Calculated properties

Hg3Zn3S5Se (P3m1) was studied in DFT-PBEsol, where its V/N equals 22.8 Å³/atom.